Computed values

amorphous Al2O3 with 7.2 F per nm², O atom (bonded to C; one of 5 alike) of intact adsorbed W(CO)6, coverage 0.90 per nm²
functional: r²SCAN+rVV10
remark: one small patch, and a learned potential made the glass; the surface is metastable, as it has a lower form
d(O–C): 1.14 Å
vertical distance above the highest heavy atom of the adsorbate-free surface: 4.1 Å

bare (0001)-oriented cobalt surface, O atom (in C4O4W; bonded to C; one of 3 alike) of the adsorbed product of the step W(CO)5* → W(CO)4* + CO* (earlier: W(CO)6 dissociates at its bond to CO), coverage 1.19 per nm²
functional: r²SCAN+rVV10
remark: the product may have lower forms
d(O–C): 1.14 Å
vertical distance above the highest heavy atom of the adsorbate-free surface: 5.0 Å

bare Pt(111), O atom (in CO; bonded to C) of the adsorbed product of the step CCTBA → CO* + C11H10Co2O5* (CCTBA dissociates at its Co-C bond), coverage 0.94 per nm²
functional: r²SCAN+rVV10
remark: the program warned about the relaxation's electronic state; the product may have lower forms
d(O–C): 1.18 Å
vertical distance above the highest heavy atom of the adsorbate-free surface: 2.6 Å

clean (110)-oriented GaAs surface, O atom (bonded to C and Si; one of 2 alike) of intact adsorbed Si(OEt)4, coverage 0.74 per nm²
functional: r²SCAN+rVV10
d(O–C): 1.43 Å
d(O–Si): 1.61 Å
vertical distance above the highest heavy atom of the adsorbate-free surface: 3.2 Å

bare β-Ga2O3(010), O atom (bonded to C, and to Ga of the surface; accepting an H bond from O) of intact adsorbed hexafluoroacetylacetone (enol), coverage 0.73 per nm²
functional: r²SCAN+rVV10
remark: the surface is metastable, as it has a lower form; at best metastable, as a reacted form is lower; a bond of the surface opens
d(O–C): 1.43 Å
r(O_ads–Ga_surf): 1.85 Å
r(H···A) as hydrogen-bond acceptor from O–H: 1.37 Å
vertical distance above the highest heavy atom of the adsorbate-free surface: 1.6 Å

bare (110)-oriented tantalum surface, O atom (bonded to C, and to 3 Ta of the surface) of intact adsorbed acetic acid, coverage 0.81 per nm²
functional: r²SCAN+rVV10
remark: at best metastable, as a reacted form is lower
d(O–C): 1.43 Å
shortest adsorbate–surface O–Ta distance: 2.13 Å
longest O–Ta(surf) bond length: 2.39 Å
vertical distance above the highest heavy atom of the adsorbate-free surface: 1.4 Å

4H-SiC, Be substituting for Si complexed with O at an interstitial site (Be_Si–O_i), 4H polytype, charge -1, Cs symmetry
functional: HSE06 at r²SCAN's lattice
d(O–C) at the defect: 1.353 Å
d(Be–O) at the defect: 1.775 Å

β-Si3N4(0001) with 6.0 NH2 and 6.0 NH per nm², O atom (bonded to C and Ti; accepting an H bond from N; one of 4 alike) of intact adsorbed Ti(OMe)4, coverage 0.67 per nm²
functional: r²SCAN+rVV10
d(O–C): 1.41 Å
d(O–Ti): 1.87 Å
r(H···A) as hydrogen-bond acceptor from N–H: 2.01 Å
vertical distance above the highest heavy atom of the adsorbate-free surface: 1.6 Å